crystal; system; theory; remark; result
reaction Si(CH3)2(OC(CF3)(CHC(CF3)(O)))* → hfac* + Si(CH3)2* on Ru(0001); hfac: hexafluoroacetylacetonate; harmonic transition-state theory on optB88-vdW//rev-vdW-DF2; the same calculation in rev-vdW-DF2 missed its lab check on barriers; "base-10 logarithm of the forward reaction rate constant in s⁻¹ at 200 °C 8.7; base-10 logarithm of the forward reaction rate constant in s⁻¹ at 300 °C 9.6; base-10 logarithm of the forward reaction rate constant in s⁻¹ at 400 °C 10.1; log10 of the site-normalized backward rate constant in s⁻¹ at unit coverages, 300 °C 9.9"
reaction Ir(C2H4)(acac)* → Ir(acac)* + C2H4* on Ir(211); acac: acetylacetonate; harmonic transition-state theory on RPBE//rev-vdW-DF2; DFT didn't follow the whole path; "base-10 logarithm of the forward reaction rate constant in s⁻¹ at 200 °C 8.9; base-10 logarithm of the forward reaction rate constant in s⁻¹ at 300 °C 9.6; base-10 logarithm of the forward reaction rate constant in s⁻¹ at 400 °C 10.0; log10 of the site-normalized backward rate constant in s⁻¹ at unit coverages, 300 °C 5.7"
reaction Mo((CH3)3CN)2(N(CH3)2)2* → Mo((CH3)3CN)(N(CH3)2)2* + (CH3)3CN* on Mo(110) precovered with 4.6 H per nm²; periodic surface cell of 1.75 square nanometres; harmonic transition-state theory on rev-vdW-DF2; "this method missed its lab check on clean surfaces' barriers; may be too fast, as any rise to the separated fragments isn't counted"; "base-10 logarithm of the forward reaction rate constant in s⁻¹ at 200 °C 7.9; base-10 logarithm of the forward reaction rate constant in s⁻¹ at 300 °C 8.9; base-10 logarithm of the forward reaction rate constant in s⁻¹ at 400 °C 9.6; log10 of the reactive uptake coefficient at 300 °C, excluding site blocking by the layer 0.0"
reaction Rh(acac)(CO)2* → Rh(acac)(CO)* + CO* on Rh(111) precovered with 23.5 B per nm²; 1.57 nm² cell, acac: acetylacetonate; harmonic transition-state theory on optB88-vdW//rev-vdW-DF2; "the same calculation in rev-vdW-DF2 missed its lab check on clean surfaces' barriers; the surface itself rearranges; the layer has a lower arrangement that the search missed; the search may have missed a lower arrangement of the layer; only an estimate, as no saddle converged; may be too fast, as any rise to the separated fragments isn't counted"; "base-10 logarithm of the forward reaction rate constant in s⁻¹ at 200 °C 4.2; base-10 logarithm of the forward reaction rate constant in s⁻¹ at 300 °C 5.9; base-10 logarithm of the forward reaction rate constant in s⁻¹ at 400 °C 7.0"